Computed values

According to RPBE//r²SCAN+rVV10, the reaction O-H* + O-GeI3* → (O)2GeI2* + HI (later ligand exchange; following O-H* + GeI4 → O-GeI3* + HI; the grafted Ge is bonded to one O of the surface) on amorphous SiO2 with 4.1 OH per nm² (1.45 nm² cell) (remark: r2SCAN+rVV10 missed its lab check on barriers; one patch of a glass that a learned potential made) has an activation energy barrier (E_a) of 1.56 eV and a reverse reaction barrier relative to the adsorbed product state of 0.53 eV.